Calculated properties

Q: What does SevenNet-l3i5 (machine-learned potential) give for Ba3Cu6Si2Ge (space group C2/m)?
A: The polycrystalline shear wave velocity is 1.939 km s⁻¹ and the Θ_D (elastic) is 231.2 K.

Task: estimate the PET-OMat-S (machine-learned potential) result for the Hf-Zr-Fe-Co compound HfZr₂Fe₄Co₅ (space group P1, No. 1).
Answer: polycrystalline shear wave velocity 2.574 km s⁻¹ and Θ_D (elastic) 359.1 K

Q: What does PET-OMat-S (machine-learned potential) give for the Zr-Ta-W compound ZrTa₃W₈ (space group P3m1, No. 156)?
A: The polycrystalline shear wave velocity is 2.026 km s⁻¹ and the Θ_D (elastic) is 260.1 K.

Task: estimate the EAM (force field) result for the Co-Cu-Ag-Al compound Co₂Cu₃AgAl₄ (space group Amm2, No. 38).
Answer: polycrystalline shear wave velocity 2.446 km s⁻¹ and Θ_D (elastic) 337.4 K

Task: estimate the PET-OMat-S (machine-learned potential) result for CdZn₃SeS₂Te (space group Imm2, No. 44).
Answer: polycrystalline shear wave velocity 2.195 km s⁻¹ and Θ_D (elastic) 250.6 K

Task: estimate the r²SCAN result for the La-Cu-Al-Ga compound La₂Cu₂Al₃Ga₃ (space group C2, No. 5).
Answer: polycrystalline shear wave velocity 3.114 km s⁻¹ and Θ_D (elastic) 383.4 K

Q: What does GGA-PBEsol give for MgHgZnTe₃ (magnesium mercury zinc telluride) (space group Cm, No. 8)?
A: The polycrystalline shear wave velocity is 1.618 km s⁻¹ and the Θ_D (elastic) is 170.7 K.

Task: estimate the r²SCAN result for the Sr-Li-Mg-Pd compound Sr₆LiMgPd₆ (space group C2/m, No. 12).
Answer: polycrystalline shear wave velocity 1.923 km s⁻¹ and Θ_D (elastic) 216.5 K

Task: estimate the GGA-PBEsol result for the Ru-Zn-Cd compound RuZnCd₅ (space group Immm, No. 71).
Answer: polycrystalline shear wave velocity 2.062 km s⁻¹ and Θ_D (elastic) 256.8 K

Q: What does GGA-PBEsol give for CsRbAg6S4 (space group C2/m)?
A: The polycrystalline shear wave velocity is 1.266 km s⁻¹ and the Θ_D (elastic) is 136.1 K.

Task: estimate the PET-OMat-S (machine-learned potential) result for Hf₄Ir₄Co₄ZnIn₃ (space group P-43m, No. 215).
Answer: polycrystalline shear wave velocity 2.057 km s⁻¹ and Θ_D (elastic) 272.9 K

Task: estimate the PET-OMat-S (machine-learned potential) result for the Sc-Pd-Cu-Ni compound ScPdCu₂Ni₂ (space group Imm2, No. 44).
Answer: polycrystalline shear wave velocity 2.805 km s⁻¹ and Θ_D (elastic) 394.0 K

Task: estimate the PET-OMAD-S (machine-learned potential) result for LiAl₃In₂S₄Se₄ (space group P-4, No. 81).
Answer: polycrystalline shear wave velocity 2.205 km s⁻¹ and Θ_D (elastic) 253.4 K

Task: estimate the GGA-PBEsol result for Ca6Si2SO (space group C2/m).
Answer: polycrystalline shear wave velocity 3.091 km s⁻¹ and Θ_D (elastic) 358.2 K

Task: estimate the MACE-MPA-0 (machine-learned potential) result for the Ti-Ta-Co-Ni compound Ti₈Ta₄Co₃Ni (space group I4/mmm, No. 139).
Answer: polycrystalline shear wave velocity 1.890 km s⁻¹ and Θ_D (elastic) 256.3 K

Task: estimate the GGA-PBEsol result for Co2Cu5 (space group I4/mmm).
Answer: polycrystalline shear wave velocity 2.805 km s⁻¹ and Θ_D (elastic) 419.9 K